Computed values

| Compound | System | Functional | Remark | Reaction energy per molecule, averaged over the layer [eV] | ΔE$_{rxn}$ for re-adsorbing the most weakly bound molecule [eV] |
|---|---|---|---|---|---|
| clean (110) facet of Mo | full inhibitor layer of CF3C2H4SH (bound by CF3C2H4SH → C3H4SF3* + ½ H2), inhibitor coverage 5.9 nm⁻² (molecules), 1.54 nm² cell | r2SCAN+rVV10 | this method missed its lab check on layers' densities and losses; its electronic state is in doubt | -2.59 | -2.22 |
| a-HfO$_{2}$ with an OH site density of 6.7 sites/nm² | full inhibitor layer of methanesulfonic acid (bound by MeSO3H + OH* → CH3SO3* + H2O), inhibitor coverage 4.2 nm⁻² (molecules), 1.19 nm² cell | r2SCAN+rVV10 | this method missed its lab check on layers' densities and losses; one patch of a glass that a learned potential made | -0.99 | -0.42 |
| clean (110) facet of W | full inhibitor layer of FC6H4NH2 (bound by FC6H4NH2 → C6H5NF* + ½ H2), inhibitor coverage 2.7 nm⁻² (molecules), 1.48 nm² cell | rev-vdW-DF2//r2SCAN+rVV10 | r2SCAN+rVV10 missed its lab check on layers' densities and losses | -2.34 | -2.02 |
| clean (111) facet of Cu | full inhibitor layer of pyrrole (bound by pyrrole → C4H4N* + ½ H2), inhibitor coverage 4.0 nm⁻² (molecules), 1.48 nm² cell | r2SCAN+rVV10 | this method missed its lab check on layers' densities and losses; the full layer is unfavourable at 200 °C and 100 Pa | -0.37 | -0.20 |